First-principles data

At the PBEsol level, Rb₂FeSe₂O₆ (R3̄m) shows a net magnetic moment μ of 0.36 μ_B/atom.
At the r2SCAN level, AgVO₃ (C2/m) shows a median of the optical transition energies of 5.143 eV.
According to PBEsol, PdGa₅ (I4/mcm) (under +2.25% shear between [110] and [001]) has a DOS within ~0.4 eV of EF of 0.263 states/eV per atom, a ΔE vs. the undeformed cell of 0.887 meV per atom and a shear stress σs of 0.727 GPa.
At the MACE-MPA-0 (machine-learned potential) level, LaYP₂ (R3̄m) shows an incompressibility of 77 GPa.
At the r2SCAN+D3(BJ)+SOC level, NbW₃S₇Te (P3m1) shows a DOS within ~0.4 eV of EF of 0.219 states/eV per atom.
According to PBEsol, IrMn (P4/mmm) (+1.5% biaxial strain in the (001) plane) (remark: doubtful) has a magnetocrystalline anisotropy energy (MAE, easy axis positive) of 0.390 meV per atom and a magneto-crystalline anisotropy energy (MAE) per volume (positive values favour an easy axis) of 4.854 MJ/m³.
According to OFR2, ZrCu3S4 (P-43m) (on the lattice of ZrAg3S4) has a DOS within ~0.2 eV of EF of 1.128 states/eV per atom.
According to PBEsol, USn (Pm3̄m) has a mean atomic volume of 24.9 Å³/atom.